formula; space group; case; theory; remark; result
amorphous phase of InGaZnO4 (3 K/ps quench); -; "O atom (neighbours Ga at 1.88 Å (which has 4 O), Ga at 2.00 Å (3 O), Zn at 2.08 Å (4 O), Zn at 2.30 Å (4 O); 2.47 Å from the defect) at an O vacancy (charge 0; the missing O was bonded to 2 Ga and 2 Zn; nearest metals Ga at 1.5 Å, Zn at 1.8 Å, Zn at 1.9 Å, Ga at 2.4 Å and Zn at 3.5 Å)"; HSE06 ΔSCF on r2SCAN geometries; "not checked against measurements; a learned potential made the glass"; core-level O 1s binding-energy shift (relative to its element's mean in the defect-free film) 0.27 eV
alpha-quartz SiO2; P3221; Hf on Si's site next to interstitial H, charge -1, atom: O with 1 Si at 1.63 Å and 1 Hf at 1.99 Å, 2.0 Å from the defect; PBEsol ΔSCF on r2SCAN geometries; such values missed their lab check; core-level O 1s binding-energy shift (relative to the perfect crystal) -3.00 eV
amorphous indium gallium zinc oxide with an atomic ratio of In:Ga:Zn = 5:1:6; -; "O atom (neighbours Zn at 2.01 Å (which has 5 O), In at 2.12 Å (6 O), In at 2.17 Å (6 O), In at 2.23 Å (5 O); 2.52 Å from the defect) at an O vacancy holding two H (charge 0; as two H on metals; the missing O was bonded to 1 In, 1 Ga and 1 Zn; nearest metals Zn at 1.9 Å, Ga at 1.9 Å, In at 2.3 Å, Zn at 3.4 Å and Zn at 3.5 Å)"; LAK ΔSCF on r2SCAN geometries; "not checked against measurements; a learned potential made the glass"; core-level O 1s binding-energy shift (relative to its element's mean in the defect-free film) -0.41 eV
(111) face of TiN with a full O adlayer, one-third H-capped, occupying the positions of the missing next N layer; -; "O atom (bonded to O, and to Ti of the surface; accepting an H bond from O; one of 2 alike) of intact adsorbed O3, θ = 1.08 nm⁻²"; r2SCAN ΔSCF on r2SCAN+rVV10 geometries; "not checked against measurements; an idealized termination; at best metastable, as a reacted form is lower; a bond of the surface opens"; "core-level O 1s binding-energy shift (relative to O bonded to O in gaseous O3, after adding the adsorbate-free surface's work function) -6.91 eV; initial-state part of the O 1s shift (relative to O bonded to O in gaseous O3, after adding the adsorbate-free surface's work function) -2.42 eV; final-state (screening) part of the O 1s shift (relative to O bonded to O in gaseous O3, after adding the adsorbate-free surface's work function) -4.49 eV"
amorphous In-Ga-Zn oxide (In:Ga:Zn = 2:2:1); -; "O atom (neighbours Ga at 1.91 Å (which has 5 O), Ga at 1.91 Å (5 O), In at 2.08 Å (5 O); 2.5 Å from the defect) at interstitial H (charge -1; as H on metal; nearest metals Ga at 1.6 Å, In at 1.9 Å, Ga at 2.7 Å, Zn at 3.1 Å and Ga at 3.2 Å)"; r2SCAN ΔSCF; "not checked against measurements; a learned potential made the glass; usually not the lowest form at this charge; without the cell's charged background, about 0.2 eV higher per unit of positive charge"; core-level O 1s binding-energy shift (relative to its element's mean in the defect-free film) -0.62 eV
monoclinic HfO2; P21/c; interstitial Ta, charge +1, atom: O with 1 Ta at 2.08 Å and 3 Hf at 2.12 to 2.19 Å, 2.1 Å from the defect; HSE06 ΔSCF on r2SCAN geometries; such values missed their lab check; "core-level O 1s binding-energy shift (relative to the same site in the perfect crystal) 0.73 eV; core-level O 1s binding-energy shift (relative to the mean over O's sites in the perfect crystal) 0.47 eV"
Ir(111)-(2×2) with 0.25 ML of O in fcc sites; -; O atom (bonded to C and Mo) of intact adsorbed Mo(CO)6, θ = 0.98 nm⁻²; PBEsol ΔSCF on r2SCAN+rVV10 geometries; "not checked against measurements; partly dissociated, with a bond stretched by over 18%; at best metastable, as a reacted form is lower; a bond of the surface opens"; core-level O 1s binding-energy shift (relative to O bonded to C in gaseous hexacarbonylmolybdenum, after adding the adsorbate-free surface's work function) -1.38 eV
baddeleyite (zirconium dioxide); -; Si–O complex (Si_Zr–O_i), charge -2, on the O site with 3 Zr at 2.05 to 2.16 Å, atom: O with 3 Zr at 2.05 to 2.34 Å and 4 O at 2.44 to 2.65 Å, part of the defect; PBEsol ΔSCF on r2SCAN geometries; such values missed their lab check; core-level O 1s binding-energy shift (relative to the mean over O's sites in the perfect crystal) -1.10 eV
SiO2 film on the Si(001) substrate in model 2; -; "O atom (bonded to 2 Si at 1.63 to 1.65 Å with an angle of 143°; 4.8 Å from the defect's centre; 0.6 Å into the amorphous SiO2 from the interface) at a regular Si-Si bond with added S (charge 0; 1.6 Å into the Si from the interface) in a stack"; PBEsol ΔSCF on HSE06 geometries; "atoms' shifts narrowly missed their lab check; one small model of the interface; the passivant doesn't stay bonded at the defect; the named bond stays whole, and another breaks"; "core-level O 1s binding-energy shift (relative to the mean line inside the amorphous SiO2 without the defect) -0.88 eV; initial-state part of the O 1s shift (relative to the mean line inside the amorphous SiO2 without the defect) 0.07 eV; final-state (screening) part of the O 1s shift (relative to the mean line inside the amorphous SiO2 without the defect) -0.95 eV"
Al2O3/GaN(0001); -; "O atom (bonded to 3 Al at 1.70 to 1.88 Å; 5.0 Å from the defect's centre; 5.1 Å into the amorphous Al2O3 from the interface at the Ga face (0001) of GaN) at an O vacancy (charge 0; 3.6 Å into the amorphous Al2O3 from the interface at the Ga face (0001) of GaN) in a stack"; r2SCAN ΔSCF on HSE06 geometries; "atoms' shifts narrowly missed their lab check; one small model of the interface; the glass has partly ordered"; core-level O 1s binding-energy shift (relative to the same atom without the defect) 0.01 eV
m-HfO2(001)/a-SiO2 heterostructure; -; "O atom (bonded to 1 H at 0.96 Å, 1 Si at 1.83 Å and 1 Hf at 2.19 Å; bonded to the added H; 0.7 Å into the amorphous SiO2 from the interface) at interstitial H (charge +1; 1.5 Å into the amorphous SiO2 from the interface) in a stack"; r2SCAN ΔSCF on HSE06 geometries; "atoms' shifts narrowly missed their lab check; one small model of the interface; includes this model's interface dipole"; core-level O 1s binding-energy shift (relative to the mean line inside the monoclinic HfO2 without the defect) 2.41 eV
bilayer model 2 of a-SiO2 on top of a-InGaZnO4; -; "O atom (bonded to 2 Ga at 1.82 to 1.90 Å and 1 Zn at 1.97 Å; 7.0 Å into the amorphous InGaZnO4 from the interface) in a stack"; PBEsol ΔSCF on HSE06 geometries; "atoms' shifts narrowly missed their lab check; one small model of the interface"; "core-level O 1s binding-energy shift (relative to the mean line inside the amorphous InGaZnO4) -0.26 eV; initial-state part of the O 1s shift (relative to the mean line inside the amorphous InGaZnO4) -0.48 eV; final-state (screening) part of the O 1s shift (relative to the mean line inside the amorphous InGaZnO4) 0.22 eV"
Si(001) channel with Al-doped HfO2/SiO2 as gate dielectric; -; "O atom (bonded to 2 Si at 1.62 to 1.65 Å with an angle of 140°; 3.3 Å from the defect's centre; 1.0 Å into the amorphous SiO2 from the Si/SiO2 interface at the channel's lower face) at a Si dangling bond (backed by three Si) (charge 0; spin moment 1 μB; 0.7 Å into the Si from the Si/SiO2 interface at the channel's lower face) in a stack"; r2SCAN ΔSCF on HSE06 geometries; "atoms' shifts narrowly missed their lab check; one small model of the interface; the mean of any spin-split line"; core-level O 1s binding-energy shift (relative to the mean line inside the amorphous SiO2 on the channel's upper face without the defect) -0.65 eV
cubic scandia; #206; vacancy–H complex (V_Sc–H_i), charge -2, on the Sc site with 6 O at 2.08 to 2.16 Å, atom: O with 3 Sc at 1.97 to 2.06 Å, 2.4 Å from the defect; PBEsol ΔSCF on r2SCAN geometries; such values missed their lab check; core-level O 1s binding-energy shift (relative to the perfect crystal) -1.13 eV
amorphous Ga-Zn-O with Ga:Zn = 1:5; -; O atom (neighbours Ga at 1.80 Å (which has 4 O), Ga at 1.82 Å (4 O), Zn at 1.96 Å (4 O)), defect-free quenched configuration #1; HSE06 ΔSCF on r2SCAN geometries; "not checked against measurements; a learned potential made the glass"; core-level O 1s binding-energy shift (relative to its element's mean in the defect-free film) 0.52 eV
amorphous indium gallium zinc oxide with an atomic ratio of In:Ga:Zn = 4:2:3; -; "O atom (neighbours Ga at 1.92 Å (which has 4 O), Zn at 1.94 Å (4 O), Ga at 1.98 Å (5 O), In at 2.63 Å (5 O); 3.35 Å from the defect) at an O vacancy (charge 0; the missing O was bonded to 2 In and 1 Ga; nearest metals Ga at 1.4 Å, In at 1.8 Å, In at 2.3 Å, Zn at 2.7 Å and Zn at 3.4 Å)"; r2SCAN ΔSCF; "not checked against measurements; a learned potential made the glass"; core-level O 1s binding-energy shift (relative to its element's mean in the defect-free film) -0.12 eV
magnesia (MgO); -; Al–H complex (Al_Mg–H_i), charge 0, atom: O with 1 Al at 1.79 Å and 4 Mg at 2.00 to 2.26 Å, 1.8 Å from the defect; PBEsol ΔSCF on r2SCAN geometries; such values missed their lab check; core-level O 1s binding-energy shift (relative to the perfect crystal) -0.57 eV
amorphous In-Ga-O with In:Ga = 2:1; -; O atom (neighbours Ga at 1.98 Å (which has 6 O), In at 2.10 Å (6 O), In at 2.14 Å (6 O)), defect-free quenched configuration #2; r2SCAN ΔSCF; "not checked against measurements; a learned potential made the glass"; core-level O 1s binding-energy shift (relative to its element's mean in the defect-free film) -0.58 eV
a-HfO2/a-In2O3 stack; -; "O atom (bonded to 4 In at 2.07 to 2.23 Å; 6.7 Å into the amorphous In2O3 from the interface) in a stack"; HSE06 ΔSCF; "atoms' shifts narrowly missed their lab check; one small model of the interface"; core-level O 1s binding-energy shift (relative to the mean line inside the amorphous In2O3) 0.33 eV
amorphous In-Ga-Zn oxide (In:Ga:Zn = 10:1:1); -; "O atom (neighbours In at 2.11 Å (which has 4 O), In at 2.19 Å (6 O), In at 2.20 Å (5 O); 3.16 Å from the defect) at an O vacancy holding one H (charge -1; as H on metal; the missing O was bonded to 3 In; nearest metals In at 2.1 Å, In at 2.2 Å, In at 2.4 Å, Ga at 2.9 Å and In at 3.5 Å)"; r2SCAN ΔSCF; "not checked against measurements; a learned potential made the glass; it may ionize in a larger cell; metals trap two of the electrons, and in HSE06 such forms are almost never as stable as charge +1; includes a lasting rearrangement of the glass; without the cell's charged background, about 0.2 eV higher per unit of positive charge"; core-level O 1s binding-energy shift (relative to its element's mean in the defect-free film) -0.49 eV